Formula & Space group & Case & Method & Result \\
\hline
niobium diselenide & No. 194 & - & rMS-RPBEl & electronic density of states near the Fermi level (within about 0.4 eV) 0.606 states/eV per atom \\
WTa₂N₃ & No. 143 & - & r²SCAN+SOC & electronic density of states near the Fermi level (within about 0.4 eV) 0.355 states/eV per atom \\
Sc2ZrNi4Si4 & Immm & Pb substituting for Si (6-fold site), 1 in 16 & r²SCAN & electronic density of states near the Fermi level (within about 0.4 eV) 0.509 states/eV per atom \\
Y2CuSe & R-3m & - & LDA & electronic density of states near the Fermi level (within about 0.4 eV) 0.747 states/eV per atom \\
Ti₂NbZr₃Ge₄ & No. 38 & - & WC & electronic density of states near the Fermi level (within about 0.4 eV) 0.770 states/eV per atom \\
nickel monosilicide & No. 59 & - & AM05 & electronic density of states near the Fermi level (within about 0.4 eV) 0.285 states/eV per atom \\
AlRu₅Ti₄ & No. 123 & - & LDA & electronic density of states near the Fermi level (within about 0.4 eV) 0.312 states/eV per atom \\
ZnNiAs & No. 216 & point defect In_Zn, 1/8 substitution & HSE03 & electronic density of states near the Fermi level (within about 0.4 eV) 0.334 states/eV per atom \\
hexagonal zirconium monophosphide & No. 194 & point defect Sc_Zr, doped with 25% scandium & WC & electronic density of states near the Fermi level (within about 0.4 eV) 0.359 states/eV per atom \\
CaSrSiGeN₂ & No. 6 & - & HSE & electronic density of states near the Fermi level (within about 0.4 eV) 0.157 states/eV per atom \\
Pt₃Se₄Te₂ & No. 146 & point defect As_Te (site 2 of 2), 1/8 substitution & HSE06+D3(BJ) & electronic density of states near the Fermi level (within about 0.4 eV) 0.148 states/eV per atom \\
Nb3Te & Pm-3n & In substituting for Nb, 1 in 24 & GGA-PBEsol & electronic density of states near the Fermi level (within about 0.4 eV) 0.602 states/eV per atom \\
CuAsSe & No. 62 & point defect Ge_As, 1/8 substitution & optPBE-vdW & electronic density of states near the Fermi level (within about 0.4 eV) 0.215 states/eV per atom \\
Ni₈YLa₃ & No. 8 & - & r²SCAN+rVV10 & electronic density of states near the Fermi level (within about 0.4 eV) 0.605 states/eV per atom \\
Ca₄Sr₂Ba & No. 156 & point defect Sr_Ba[0], supercell size: 28 atoms & PBEsol+D3(BJ) & electronic density of states near the Fermi level (within about 0.4 eV) 1.444 states/eV per atom \\
La7Bi3N2 & I4/mmm & In substituting for Bi (9-fold site), 1 in 6 & HISS & electronic density of states near the Fermi level (within about 0.4 eV) 0.575 states/eV per atom \\
Mg3Y3Au2Al & P-62m & neutral Al-on-Au antisite, 27-atom cell & r²SCAN & electronic density of states near the Fermi level (within about 0.4 eV) 0.565 states/eV per atom \\
Co₈N & No. 225 & point defect O_N, 1/4 substitution & GGA-PBEsol & electronic density of states near the Fermi level (within about 0.4 eV) 1.070 states/eV per atom; spin polarization around the Fermi energy -50.92 %; total magnetic moment per cell 45.9 Bohr magnetons; max. atomic spin moment ms 1.885 Bohr magnetons \\
Ca3Cu2Zn2Sb4 & P-3m1 & neutral Zn-on-Sb antisite (4-fold site), 44-atom cell & HSE03 & electronic density of states near the Fermi level (within about 0.4 eV) 0.149 states/eV per atom \\
WRh3 & P63/mmc & Pd substituting for W, 1 in 6 & r²SCAN & electronic density of states near the Fermi level (within about 0.4 eV) 0.875 states/eV per atom \\
Ti4GaC2S & P-6m2 & - & LAK & electronic density of states near the Fermi level (within about 0.4 eV) 0.314 states/eV per atom \\
spinel VMg₂O₄ & - & - & PBEsol+SOC & electronic density of states near the Fermi level (within about 0.4 eV) 0.370 states/eV per atom; max. atomic spin moment ms 0.956 Bohr magnetons; magnitude of the largest atomic orbital magnetic moment 0.024 Bohr magnetons \\
AlMo₅Nb₆ & No. 12 & point defect Vac_Mo[0] (site 3 of 3), supercell size: 24 atoms & HSE & electronic density of states near the Fermi level (within about 0.4 eV) 0.577 states/eV per atom \\
Ca₅Ge₃H & No. 69 & - & r²SCAN & electronic density of states near the Fermi level (within about 0.4 eV) 0.471 states/eV per atom \\